compound & symmetry & theory & result \\
\hline
CdFe₄V₂O₁₂ & R3m, no. 160 & HSE06 & calculated band gap 3.16 eV \\
MgSc₂O₄ & Pbam, no. 55 & HSE06 & calculated least direct gap 4.12 eV \\
Au3Ru2Mo3O15 & P3 & r2SCAN & volume 12.7 Å³/atom \\
Ti₆CuGa & Pmna, no. 53 & r2SCAN & energy of formation -0.20 eV/atom \\